First-principles data

Within r2SCAN+rVV10, the reaction Cl* + H* → HCl(g) (recombinative desorption) at the two atoms of one dimer (Ga-Cl and P-H) on otherwise clean GaP(001)-2×4 with mixed dimers (2.36 nm² cell) (remark: this method missed its lab check on barriers; no saddle was found) is found to have an activation energy Ea of 1.71 eV.

Within r2SCAN on HSE06 geometries, the aluminum–titanium complex (Al_Hf–Ti_Hf) in polar orthorhombic hafnium dioxide (Pca2₁) (charge 0, spin 1/2, about C1 symmetry, nucleus: Ti with 7 O at 1.84 to 2.70 Å, part of the defect, 2.7 Å from the atom with the most spin) (remark: a lower, rearranged state exists; the electron may be partly the host's own) is found to have an integrated spin magnetization in the atom's Voronoi volume of -0.006 electrons.

Within CCSD(T)//ωB97X-D3(BJ), the gas-phase dissociative electron attachment e⁻ + SnF4(C2H4) → SnF3(C2H4) + F⁻ (remark: not checked against measurements) is found to have a thermochemical onset at 0 K of 1.31 eV.

the reaction Ni(Me-amd)2* → Ni(CH3NC(CH3)NCH2)(Me-amd)* + H* on Al/Ni-terminated NiAl(110) precovered with 2.4 Me-amd per nm² (1.64 nm² cell, Me-amd: N,N'-dimethylacetamidinate) was studied in rev-vdW-DF2, where its r(C···H) of the scissile bond in the transition structure equals 1.61 angstrom, its modulus of the imaginary harmonic frequency of the transition structure on a rigid slab equals 858 cm⁻¹, its Q_ads^TS (Bader, net) equals -2.40 e and its ΔZPE‡ (forward) equals -0.17 eV.

Within DFT-r2SCAN, an extra Ni atom in amorphous GeS2 (charge 0, mean over cells' lowest sites) (remark: this method missed its lab check; a learned potential made the glass; the guest binds to a flaw of the glass in some cells) is found to have a nearest-neighbour distance from Ni of 2.23 angstrom.

A Zn atom (bonded to 3 O; to 4 O without the defect; 2.27 Å from the defect) at an O vacancy (charge 0; the missing O was bonded to 1 In and 3 Zn; nearest metals Zn at 1.9 Å, In at 2.2 Å, Zn at 2.3 Å, Zn at 2.3 Å and In at 3.3 Å) in amorphous In-Zn-O with In:Zn = 2:1 was studied in LAK on r2SCAN geometries (remark: such values missed their lab check; a learned potential made the glass; includes a lasting rearrangement of the glass), where its QCC C_Q for Zn-67 equals -7.3 MHz.

Within optB86b-vdW on r2SCAN geometries, zinc replacing ruthenium in ruthenium monosilicide (Pm-3m) (remark: not checked against measurements) is found to have a dissolution energy of Zn with elemental bulk Zn and Ru as reference states of 3.19 eV.

Within r2SCAN+rVV10, B4 Al₀.₇₅Sc₀.₂₅N with 2.08% As occupancy of the anion site (fully relaxed, one Al₃₆Sc₁₂N₄₇As SQS, uniform switching through the layered hexagonal (P6_3/mmc) structure) is found to have an average displacement of the anions with respect to the cations of 1.075 angstrom and an effective charge of an anion over its travel of -3.00 e.